First-principles data

According to revPBE, LaRu$_2$Si$_2$ (I4/mmm) has a density of states within about 0.2 eV of the Fermi energy of 0.447 states/eV per atom.
At the DFT (PBEsol) level, a sheet of VSnS4 (-2% uniaxial strain in its plane, at right angles to a shortest lattice vector) shows an in-plane lateral strain of 0.603 %.
At the PBE+U level, Gd$_3$Fe$_4$Ge$_4$ (Immm) shows a largest atomic spin magnetic moment of 6.970 μ_B.
According to DFT (PBE), ZrTaC$_2$ (P4/mmm) has a volume per atom of 12.0 Å³ per atom.
At the MACE-MPA-0 (machine-learned potential) level, Sc$_5$AlN$_6$ (R3) (remark: doubtful) shows a volume per atom of 12.9 Å³ per atom.
According to DFT (PBEsol), Sc$_2$AlBN$_4$ (P3m1) (at p = 8 GPa) has a volume per atom of 10.8 Å³ per atom.
At the DFT (PBEsol) level, Mg$_5$SSe$_4$ (I-4m2) shows an average electron effective mass of 0.20 m₀.
According to DFT (PBE), LuAuPF (R3m) has an E$_{form}$ of -1.60 eV/atom.